DFT results

Ti6C3O2 (C2/m)
functional: r2SCAN meta-GGA
total magnetic moment per atom: 0.00 μB/atom